When alpha-quartz SiO2 (#154) (at 5 GPa) is calculated with PBE, the ΔH relative to P6222 is -37.74 meV per atom.